Computed values

crystal  space group  system  theory  remark  result
beta-Si3N4  P6_3/m  Ge_{Si}–V_{N} center, charge -2, spin 1/2, on the N site with 3 Si at a mean 1.74 Å, about Cs symmetry, nucleus: N with 3 Si at 1.71 to 1.78 Å, 3.78 Å from the atom with the most spin, mean of 2 alike  r2SCAN on HSE06 geometries  -  ¹⁴N nuclear quadrupole coupling constant -2.18 MHz; integrated spin magnetization in the atom's Voronoi volume 0.037 electrons
amorphous InGaZnO4  -  O atom (bonded to 2 In and 2 Ga; 2.79 Å from the defect) at an O vacancy holding one H (charge -1; as H on metal; the missing O was bonded to 1 In, 1 Ga and 1 Zn; nearest metals Ga at 1.8 Å, Zn at 2.1 Å, In at 2.6 Å, Zn at 2.7 Å and Zn at 3.3 Å)  HSE06 on r2SCAN geometries  such values missed their lab check; a learned potential made the glass; it may ionize in a larger cell; metals trap two of the electrons, and in HSE06 such forms are almost never as stable as charge +1; includes a lasting rearrangement of the glass  C_Q(¹⁷O) 1.92 MHz
the aqueous cleavage of the Si-O bond of Si(OSiH3)2(OH)-OSiH3 (a cluster model of SiO2) by HF with H3O⁺  -  3 further explicit waters, etchant at 1 mol/L, its parts already together, associative path  LC-ωPBE-D3(BJ)/SMD//B3LYP-D4  this method missed its lab check  effective activation Gibbs energy at 25 °C (maximum rise above the lowest preceding minimum, reactants included) 73.8 kJ/mol; log10 of the per-bond transition state theory rate in s⁻¹ at 25 °C with 1 M preformed etchant complex -0.1
gas-phase bond cleavage in TeBr2⁻ yielding TeBr + Br⁻  -  -  ωB97M-V//ωB97X-D3(BJ)  not checked against measurements  dissociation energy at 0 K 1.41 eV
the second transition state in the aqueous cleavage of the Ge-O bond of GeF3-OGe(OH)3 (a cluster model of GeO2) by H3PO4  -  3 further explicit waters, etchant at 1 mol/L, associative path; at this point: Ge-O forms  B3LYP-D4/C-PCM  -  Ge-O bond distance (bond to the leaving group) 1.778 angstrom; imaginary frequency magnitude 87 cm^-1; forming Ge–O bond distance 3.194 angstrom; bond angle between the attacking and departing groups 72 degrees
rutile GeO2  P42/mnm  -  r2SCAN  -  upper edge of the phonon spectrum (144-site supercell, LO-TO splitting neglected) 864 cm^-1
amorphous SiO2  -  reaction Si-O + HF → Si-F + H-O of one molecule with one Si-O bond, at one 1.63 Å bond picked as typical, with the attacked Si bonded to 4 O, and the leaving O to 2 Si at an angle of 126° to the bond, in the product  r2SCAN+rVV10  a learned potential made the glass  Bader charge on Si at the site of attack 3.27 e; leaving O Bader charge -1.47 e; AIM charge on the fluorine atom from the reactant molecule -0.86 e; net atomic charge of the transferred H from Bader analysis 0.68 e
OH/H-terminated Si(100)-(2×1) (one of each per dimer, all OH on the same side of the dimer row)  -  C atom (in C11H24N3Zr; bonded to 3 H and N; C-N 1.45 Å; one of 2 alike) of reacted ZrCp(NMe2)3 (turned into C11H24N3Zr (with H from the slab, on O)), surface coverage 0.85 nm⁻²  r2SCAN ΔSCF on r2SCAN+rVV10 geometries  not checked against measurements; other products may be lower  C 1s binding energy shift with respect to C bound to 3 H and one N in gas-phase CpZr(NMe2)3 -1.63 eV; initial-state part of the C 1s shift (relative to C bonded to 3 H and N in gaseous ZrCp(NMe2)3) 0.00 eV; final-state (screening) part of the C 1s shift (relative to C bonded to 3 H and N in gaseous ZrCp(NMe2)3) -1.63 eV
polar orthorhombic (Pca21) Hf0.5Zr0.5O2 with Te on 3.12% of the cation sites  -  stress-free, one quasi-random Zr16Hf15TeO64 cell  PBEsol  not checked against measurements  unit-cell dimension a 5.254 angstrom; b-axis lattice parameter 5.042 angstrom; c-axis lattice constant 5.063 angstrom
In-Ga-Zn oxide (amorphous, 1:4:1 metal atomic ratio)  -  Ga atom (bonded to 4 O at 1.80 to 1.94 Å), quenched structure 2, no defects  HSE06 on r2SCAN geometries  such values missed their lab check; a learned potential made the glass; the sign means little, as η is near 1  ⁷¹Ga quadrupole coupling constant (C_Q) 23.5 MHz
clean (-111)-oriented monoclinic ZrO2 surface  -  C atom (in C2H6N; bonded to 3 H and N; C-N 1.43 Å) of reacted Zr(NMe2)4 (split into C6H18N3Zr (on O and Zr) and C2H6N (on Zr)), surface coverage 0.75 nm⁻²  r2SCAN ΔSCF on r2SCAN+rVV10 geometries  its lab check passed, but had no case like this; other products may be lower  BE(C 1s) relative to E_vac of the surface prior to adsorption (single-line experimental calibration) 290.35 eV
gaseous Rh(EtCp)2⁻  -  anion of: bis(ethylcyclopentadienyl)rhodium  ωB97M-V//ωB97X-D3(BJ)  a ground state's spin is unsure  2S+1 (ground state) 3